Calculated properties

Crystal, System, Functional, Remark, Squared thickness-mode coupling factor k_t² [%]
wurtzite AlN with Zn on 25% of the cation sites and Ti on 25% of the cation sites, "stress-free, one quasi-random Al24Zn12Ti12N48 cell", DFT (LDA), the same calculation in r2SCAN+rVV10 missed its lab check, 9.1